First-principles data

HSE predicts that Ca2ZnNi2 (Immm) (+1.6% biaxial strain in the (100) plane, other dimensions held) (remark: without LO-TO splitting) has a highest phonon wavenumber at q = 0 (without LO–TO splitting) of 201 cm-1.
GGA-PBEsol predicts that Ag3TaSSe3 (R3m) (-1.5% equibiaxial strain in (0001)) (remark: without LO-TO splitting) has a highest phonon wavenumber at q = 0 (without LO–TO splitting) of 379 cm-1.